formula, space group, method, remark, enthalpy of formation [eV per atom]
Lu3InO6, R-3, r2SCAN-L, doubtful: it includes the strain energy of another functional's geometry, -3.3